Computed values

[r²SCAN, initial state alone] Ba2Sb2Te3 (space group No. 166), element: Te: mean Te 3d5/2 core-electron binding energy (CEBE) neglecting final-state effects = 571.49 eV, initial-state ΔE_B of Te 3d5/2 (max − min over sites) = 0.42 eV